Calculated properties

Calculations on GaNaP in C2/m with HSE yield a theoretical direct band gap of 1.496 eV. With HSE, we obtain for Pb$_2$HfBaO$_6$ in F$\bar{4}$3m a theoretical direct band gap of 4.046 eV and a median ħω of optical transitions of 8.516 eV. With revM11, we obtain for orpiment (As2S3) in P21/c (-3.6% uniaxial strain along [001]) a theoretical direct band gap of 8.027 eV. In the lab, unstrained As2S3 (phase not stated) shows a smallest direct gap of 2.8 eV (single crystal, absorption). Calculations on C$_{31}$H$_{19}$N$_3$ in Cc with DFT-LDA yield a theoretical direct band gap of 2.182 eV.